First-principles data

Task: estimate the PBEsol result for the coincidence interface of W(001) with TiN(001) (8:9 surface unit cells, twist angle 45°, in-plane strain in TiN of -0.2% and -0.2%) (remark: the same calculation in r2SCAN missed its lab check; an idealized interface; a lower structure may exist).
Answer: work of adhesion 2.65 J/m² and work of separation (each face keeping its interfacial atoms) 2.71 J/m²

Task: estimate the RPBE result for the Ta-terminated rock-salt TaN(111) / CsCl-type RuAl(110) junction (listed bottom to top, common cell with 12:8 surface unit cells, peak strain 2.2%, successive crystals' close-packed directions rotated 8°) (remark: the same calculation in r2SCAN missed its lab check; an idealized interface).
Answer: work of adhesion (between the lower TaN and the upper RuAl) 4.44 J/m²

Task: estimate the RPBE result for the fcc Rh(111) / 4 atomic planes of W2N (fcc metal with ordered N in half of its octahedral holes)(001) / fcc Rh(111) junction (films in order from the bottom, supercell of 15/5/15 surface cells, strained ≤ 2% to match, close-packed rows of each film at 4° then 4° to those of the film below, no misorientation between the two leads) (remark: the same calculation in r2SCAN missed its lab check; an idealized interface; a layer is distorted or partly rebuilt; a lower structure may exist).
Answer: work of adhesion (between the W2N and the upper Rh) 3.39 J/m²

Task: estimate the PBEsol result for fcc-Cu(111)/hcp-Re(0001)/fcc-Cu(111) with a 4-atomic-layer Re film (films in order from the bottom, supercell of 16/13/16 surface cells, strained ≤ 1.1% to match, close-packed rows of each film at 14° then 14° to those of the film below, no misorientation between the two leads) (remark: the same calculation in r2SCAN missed its lab check; an idealized interface).
Answer: work of adhesion (between the Re and the upper Cu) 3.54 J/m²

Q: What does r2SCAN give for the fcc Ir(111)/ZrN(001)/fcc Ir(111) junction with 4 atomic layers of rock-salt ZrN (films in order from the bottom, supercell of 5/3/5 surface cells, strained ≤ 1.8% to match, close-packed rows of each film at 14° then 14° to those of the film below, no misorientation between the two leads) (remark: this method missed its lab check; an idealized interface)?
A: The work of adhesion (between the ZrN and the upper Ir) is 3.11 J/m².

Task: estimate the RPBE result for the bcc Mo(110) / 3 atomic planes of Ta-terminated rock-salt TaN(111) / bcc Mo(110) junction (listed from the bottom up, matched at 6:5:6 surface cells, strained by up to 0.9%, each crystal's close-packed rows turned from the last one's by 19° then 19°) (remark: the same calculation in r2SCAN missed its lab check; an idealized interface).
Answer: work of adhesion (between the TaN and the upper Mo) 4.54 J/m²

Q: What does RPBE give for the bcc Mo(001) / Al-terminated CsCl-type NiAl(001) junction (listed bottom to top, common cell with 4:5 surface unit cells, peak strain 0.8%, successive crystals' close-packed directions rotated 27°) (remark: the same calculation in r2SCAN missed its lab check; an idealized interface)?
A: The work of adhesion (between the lower Mo and the upper NiAl) is 3.06 J/m².

Task: estimate the r2SCAN result for the hcp Ti(0001) / C11b MoSi2(110) junction (listed bottom to top, common cell with 7:3 surface unit cells, peak strain 0.5%, successive crystals' close-packed directions rotated 19°) (remark: this method missed its lab check; an idealized interface).
Answer: work of adhesion (between the lower Ti and the upper MoSi2) 3.99 J/m²

Q: What does r2SCAN give for the (001)-oriented fcc Cu/fcc Ir bimetallic interface (listed bottom to top, common cell with 10:9 surface unit cells, peak strain 1%, successive crystals' close-packed directions rotated 18°) (remark: this method missed its lab check; an idealized interface)?
A: The work of adhesion (between the lower Cu and the upper Ir) is 3.74 J/m².

Q: What does PBEsol give for the bcc Mo(110) / Ti-terminated Mn5Si3-type Ti5Si3(10-10) junction (listed bottom to top, common cell with 11:2 surface unit cells, peak strain 1.1%, successive crystals' close-packed directions rotated 8°) (remark: the same calculation in r2SCAN missed its lab check; an idealized interface)?
A: The work of adhesion (between the lower Mo and the upper Ti5Si3) is 4.48 J/m².

Q: What does r2SCAN give for the CsCl-type NiAl(110) / Si-terminated fluorite NiSi2(111) junction (listed bottom to top, common cell with 12:11 surface unit cells, peak strain 1.8%, successive crystals' close-packed directions rotated 6°) (remark: this method missed its lab check; an idealized interface)?
A: The work of adhesion (between the lower NiAl and the upper NiSi2) is 2.05 J/m².

Q: What does r2SCAN give for the Ru(0001)/TiSi(010) junction between hcp Ru and FeB-type TiSi (listed bottom to top, common cell with 15:3 surface unit cells, peak strain 1.6%, successive crystals' close-packed directions rotated 8°) (remark: this method missed its lab check; an idealized interface; it has moments that may be an artifact)?
A: The work of adhesion (between the lower Ru and the upper TiSi) is 4.31 J/m².

Q: What does r2SCAN give for the fcc Al(111) / Al-terminated θ-CuAl2(110) junction (bottom-up, matched 3:1 in-plane cells, ≤ 1% lattice strain, aligned close-packed directions) (remark: this method missed its lab check; an idealized interface)?
A: The work of adhesion (between the lower Al and the upper CuAl2) is 1.78 J/m².

Q: What does RPBE give for the coincidence interface of NiAl(110) with bcc Ta(110) (matched at 2:3 surface cells, rotated by 0°, Ta strained by 0.1% and 0.1%) (remark: the same calculation in r2SCAN missed its lab check; an idealized interface)?
A: The work of adhesion is 3.24 J/m² and the work of separation (each face keeping its interfacial atoms) is 3.23 J/m².

Task: estimate the RPBE result for the CsCl-type RhAl(110) / 4 atomic planes of rock-salt TiN(001) / CsCl-type RhAl(110) junction (layers named in order from the bottom, domain matching 7:10:7 in surface cells, strain within 1%, close-packed rows offset in azimuth by 9° then 9° relative to the preceding layer) (remark: the same calculation in r2SCAN missed its lab check; an idealized interface).
Answer: work of adhesion (between the TiN and the upper RhAl) 0.86 J/m²

Q: What does PBEsol give for 7 atomic layers of N-terminated rocksalt TiN(111) between MnP-type NiSi(010) leads (layers named in order from the bottom, domain matching 4:15:4 in surface cells, strain within 3.7%, close-packed rows offset in azimuth by 5° then 5° relative to the preceding layer) (remark: the same calculation in r2SCAN missed its lab check; an idealized interface)?
A: The work of adhesion (between the TiN and the upper NiSi) is 2.99 J/m².

Q: What does RPBE give for the bcc Mo(001) / Si-terminated fluorite CoSi2(001) junction (listed bottom to top, common cell with 13:9 surface unit cells, peak strain 0.4%, successive crystals' close-packed directions rotated 34°) (remark: the same calculation in r2SCAN missed its lab check; an idealized interface)?
A: The work of adhesion (between the lower Mo and the upper CoSi2) is 3.78 J/m².

Task: estimate the r2SCAN result for fcc-Cu(111)/hcp-Ru(0001)/fcc-Cu(111) with a 2-atomic-layer Ru film (films in order from the bottom, supercell of 13/12/13 surface cells, strained ≤ 1.8% to match, close-packed rows of each film at 16° then 16° to those of the film below, no misorientation between the two leads) (remark: this method missed its lab check; an idealized interface).
Answer: work of adhesion (between the Ru and the upper Cu) 3.32 J/m²

Task: estimate the r2SCAN result for the fcc Cu(111) / 7 atomic planes of N-terminated rock-salt TaN(111) / fcc Cu(111) junction (listed from the bottom up, matched at 13:9:13 surface cells, strained by up to 1.5%, each crystal's close-packed rows turned from the last one's by 14° then 14°, the two leads aligned) (remark: this method missed its lab check; an idealized interface; a layer is distorted or partly rebuilt).
Answer: work of adhesion (between the TaN and the upper Cu) 1.01 J/m²

Q: What does r²SCAN+rVV10 give for the coincidence interface of Rh(111) with two sheets of graphene (coincidence lattice of 13:16 surface meshes, azimuthal rotation 13.9°, graphene strained by -1.6% and -1.6%) (remark: the same calculation in r2SCAN missed its lab check; an idealized interface)?
A: The work of adhesion is 0.61 J/m².

Q: What does r2SCAN give for an Ti-terminated rock-salt TiN(111) barrier layer of 7 atomic planes between bcc Mo(110) leads (bottom → top, 10:9:10 surface cells, ε$_{max}$ = 0.9%, close-packed rows ∥) (remark: this method missed its lab check; an idealized interface)?
A: The work of adhesion (between the TiN and the upper Mo) is 5.05 J/m².

Q: What does PBEsol give for the fcc Rh(111) / 1 atomic plane of bcc Ta(110) / fcc Rh(111) junction (layers given from bottom to top, coincidence supercell of 11:9:11 surface cells, strain ≤ 0.4%, close-packed directions rotated by 5° then 5° from one crystal to the next, leads in twin orientation) (remark: the same calculation in r2SCAN missed its lab check; an idealized interface)?
A: The work of adhesion (between the Ta and the upper Rh) is 6.09 J/m².

Q: What does RPBE give for the Ti-terminated rock-salt TiN(111) / hcp Ru(0001) junction (listed bottom to top, common cell with 7:9 surface unit cells, peak strain 1.2%, successive crystals' close-packed directions rotated 19°) (remark: the same calculation in r2SCAN missed its lab check; an idealized interface)?
A: The work of adhesion (between the lower TiN and the upper Ru) is 4.44 J/m².

Q: What does r2SCAN give for the MoSi$_2$(110)/TiN(111)/MoSi$_2$(110) trilayer (C11b MoSi$_2$, 11 atomic layers of N-terminated rock-salt TiN) (layers named in order from the bottom, domain matching 3:7:3 in surface cells, strain within 0.8%, close-packed rows offset in azimuth by 19° then 19° relative to the preceding layer) (remark: this method missed its lab check; an idealized interface)?
A: The work of adhesion (between the TiN and the upper MoSi2) is 2.44 J/m².